Simulation summary

According to r²SCAN, Mo8RuZn (C2/m) has a magnetization M of 0.0 μB per atom. At the r²SCAN level, Ag₃KSe₂ (#227) shows a calculated density of 5.56 g/cm3, a decomposition energy (negative if stable) of 23 meV/atom and a cohesive energy E_c of 2.91 eV per atom. At the PBEsol level, Nb₂MnO₃ (#123) shows a bulk elastic modulus of 240 GPa. According to r²SCAN, Lu₂O₂Te (#62) has an E_f of -3.2 eV per atom. According to r²SCAN, Co₃Th (#166) has a calculated density of 9.98 g/cm3, a cohesive energy E_c of 5.10 eV per atom and a density of states at the Fermi level of 0.632 per eV per atom. According to HSE06, PdMnTeO₆ (#163) has an E_f of -1.0 eV per atom. At the r²SCAN level, Cu₂SrSi (#63) shows an average energy of a set of vacancies of 1.11 eV. At the r2SCAN+rVV10 level, CdCsAs (#129) shows a bulk elastic modulus of 26 GPa. According to RPBE, In₅Rh₃SiTe (#42) (remark: −1.25 eV and −1.12 eV on other faces) has a CO adsorption energy (RPBE) of -1.42 eV. At the r²SCAN level, Cr₅B₃ (#140) shows an E_f of -0.3 eV per atom. Experiment gives it a formation enthalpy of -0.3225 eV/atom (tetragonal, 298 K). At the r²SCAN level, Y₁₀Ge₅Sb (#38) shows a shear modulus μ of 53 GPa and a Young's modulus E of 128 GPa. According to r²SCAN, CuRu2O6 (P321) (remark: the magnetic order is undecided) has a highest magnetic moment on any atom of 0.98 μ_B, a magnetization of 0.14 T and a Fermi-level spin polarization magnitude of 48 %. According to r2SCAN+U, MoBiCsO₆ (#62) has a calculated density of 5.96 g/cm3 and a decomposition energy (negative if stable) of 53 meV/atom. According to r²SCAN, a (100) slab of V₂TeO₇ (#198) has a γ_surf of 0.1 J m-2. According to r²SCAN, cubic Laves phase YCo2 (Fd-3m) (no spin) has a bulk elastic modulus of 145 GPa. According to r²SCAN, Ru₂ThP₂ (#62) has a bulk elastic modulus of 184 GPa.